- Sr2Pt4Ga3Al [P-4m2]: DFT-LDA density of states within about 0.2 eV of the Fermi level 0.530 states/eV per atom
- KS8 [C2/m], at 1.5 GPa: GGA-PBEsol density of states within about 0.2 eV of the Fermi level 0.417 states/eV per atom
- Ag5Cu3 [I4mm]: HSE06 hybrid DFT density of states within about 0.2 eV of the Fermi level 0.210 states/eV per atom, elastic constant C11 128.3 GPa, elastic constant C12 79.57 GPa, elastic constant C13 90.64 GPa, elastic constant C33 115.5 GPa, elastic constant C44 48.93 GPa
- MnGaSbS [R3m]: GGA-PBEsol (remark: not the ground state) density of states within about 0.2 eV of the Fermi level 0.221 states/eV per atom, mean Fermi velocity 2.692 10⁵ m/s, spin polarisation near the Fermi level -49.96 %, largest spin moment on one atom 4.135 μB